Simulation summary

Calculations on the product complex formed when Nb(N(CH$_{3}$)$_{2}$)5 is protonolyzed by HCOOH in the gas phase to Nb(N(CH$_{3}$)$_{2}$)4(HCOO) and HN(CH$_{3}$)$_{2}$ (singlet) with PW6B95-D3(BJ)//ωB97X-D3(BJ) (remark: not checked against measurements) yield an enthalpy relative to the separated reactants at 298 K of -131.5 kJ mol⁻¹.
Calculations on the reactant adduct in the vapor-phase ligand-exchange step MoBr$_{4}$ + BCl$_{3}$ → MoBr$_{3}$Cl + BBrCl$_{2}$ (triplet) with PW6B95-D3(BJ)//ωB97X-D3(BJ) (remark: not checked against measurements) yield an enthalpy relative to the separated reactants at 298 K of -13.8 kJ mol⁻¹.
Calculations on the product complex of the gas-phase ligand exchange W((CH3)3CN)2(N(CH3)2)2 + AlH3 → WH((CH3)3CN)2(N(CH3)2) + AlH2(N(CH3)2) (singlet) with PW6B95-D3(BJ)//ωB97X-D3(BJ) (remark: not checked against measurements) yield an enthalpy relative to the separated reactants at 298 K of -197.3 kJ mol⁻¹.
With r2SCAN-D4//ωB97X-D3(BJ), we obtain for the initial complex formed between MoO$_{2}$(CH$_{3}$O)Br and CH$_{3}$OH in the gas phase before protolytic cleavage to MoO$_{2}$(CH$_{3}$O)$_{2}$ and HBr (singlet) (remark: not checked against measurements) an enthalpy relative to the separated reactants at 298 K of -47.5 kJ mol⁻¹.
With r2SCAN-D4//ωB97X-D3(BJ), we obtain for the reactant complex of the gas-phase ligand exchange BCl3 + Si(CH3)3(N(CH3)2) → BCl2N(CH3)2 + SiCl(CH3)3 (singlet) (remark: not checked against measurements) an enthalpy relative to the separated reactants at 298 K of -99.0 kJ mol⁻¹.
With PW6B95-D3(BJ)//ωB97X-D3(BJ), we obtain for the product complex of the gas-phase ligand exchange Hf(N(CH3)2)3Cp + Al(CH3)3 → Hf(N(CH3)2)2(CH3)Cp + Al(N(CH3)2)(CH3)2 (singlet) (remark: not checked against measurements) an enthalpy relative to the separated reactants at 298 K of -136.8 kJ mol⁻¹.
With PW6B95-D3(BJ)//ωB97X-D3(BJ), we obtain for the reactant complex of the gas-phase reaction MoO2(acac)2 + SiH(NH2)3 → MoH(O)2(acac) + Si(NH2)3(OC(CH3)(CHC(O)(CH3))) (singlet; second reactant: a molecular model of a hydride on nitride; surface modeled: silicon nitride; acac: acetylacetonate) (remark: not checked against measurements) an enthalpy relative to the separated reactants at 298 K of -30.4 kJ mol⁻¹.
Calculations on the reactant complex of the gas-phase ligand exchange WO2Cl2 + Al(C2H5)3 → WO2(C2H5)Cl + Al(C2H5)2Cl (singlet) with r2SCAN-D4//ωB97X-D3(BJ) (remark: not checked against measurements) yield an enthalpy relative to the separated reactants at 298 K of -65.5 kJ mol⁻¹.
Calculations on the reactant complex of the gas-phase abstraction Ti(N(CH3)2)2Cl2 + H → Ti(N(CH3)2)2Cl + HCl (doublet) with ωB97M-V//ωB97X-D3(BJ) (remark: not checked against measurements) yield an enthalpy relative to the separated reactants at 298 K of -23.0 kJ mol⁻¹.
Calculations on the encounter complex of HfI4 and (CH3)2NNH2 in the gas-phase protolysis yielding Hf(CH3N(CH3)NH)I3 and HI (spin-zero state) with ωB97M-V//ωB97X-D3(BJ) (remark: not checked against measurements) yield an enthalpy relative to the separated reactants at 298 K of -106.3 kJ mol⁻¹.
Calculations on the initial complex formed between W(CH$_{3}$O)Br$_{4}$ and CH$_{3}$OH in the gas phase before protolytic cleavage to W(CH$_{3}$O)$_{2}$Br$_{3}$ and HBr (doublet) with r2SCAN-D4//ωB97X-D3(BJ) (remark: not checked against measurements; strong spin-orbit coupling is left out) yield an enthalpy relative to the separated reactants at 298 K of -86.5 kJ mol⁻¹.
With PW6B95-D3(BJ)//ωB97X-D3(BJ), we obtain for the reactant complex of the gas-phase protolysis Al(CH3CH(CH3)O)(CH3)2 + CH3C(O)OH → Al(CH3C(O)O)(CH3)2 + CH3CH(CH3)OH (singlet) (remark: not checked against measurements) an enthalpy relative to the separated reactants at 298 K of -50.7 kJ mol⁻¹.
With ωB97M-V//ωB97X-D3(BJ), we obtain for the reactant complex of the gas-phase ligand exchange Ti(N(CH3)2)2Cl2 + BH3 → TiH(N(CH3)2)Cl2 + BH2N(CH3)2 (singlet) (remark: not checked against measurements) an enthalpy relative to the separated reactants at 298 K of -56.9 kJ mol⁻¹.
With ωB97M-V//ωB97X-D3(BJ), we obtain for the reactant complex of the gas-phase oxidative addition Ir(EtCp) + HBr → IrH(EtCp)Br (triplet) (remark: not checked against measurements; strong spin-orbit coupling is left out) an enthalpy relative to the separated reactants at 298 K of -96.4 kJ mol⁻¹.
With PW6B95-D3(BJ)//ωB97X-D3(BJ), we obtain for the reactant adduct in the vapor-phase ligand-exchange step AlH(CH$_{3}$)$_{2}$ + BBr$_{3}$ → AlH(CH$_{3}$)Br + BBr$_{2}$CH$_{3}$ (singlet) (remark: not checked against measurements) an enthalpy relative to the separated reactants at 298 K of -132.4 kJ mol⁻¹.
Calculations on the reactant adduct in the vapor-phase ligand-exchange step HfH$_{3}$I + BH$_{3}$ → HfH$_{4}$ + BH$_{2}$I (singlet) with PW6B95-D3(BJ)//ωB97X-D3(BJ) (remark: not checked against measurements) yield an enthalpy relative to the separated reactants at 298 K of -253.7 kJ mol⁻¹.